With DFT (r2SCAN), we obtain for L10 CuAu in P4/mmm (at 9 GPa) a density of states within about 0.2 eV of the Fermi level of 0.284 states/eV per atom and a mean Fermi velocity of 11.70 10⁵ m/s.
Calculations on 3R-calcium disilicide (at 4 GPa) with optB88-vdW yield a density of states within about 0.2 eV of the Fermi level of 0.208 states/eV per atom, a mean Fermi velocity of 4.132 10⁵ m/s, a Drude plasma energy (mean over directions) of 2.281 eV, a Drude plasma energy (along c) of 2.831 eV, a resistivity times mean free path, ρλ (mean over directions) of 48.51 10⁻¹⁶ Ω m² and a resistivity times mean free path, ρλ (in the basal plane) of 56.74 10⁻¹⁶ Ω m².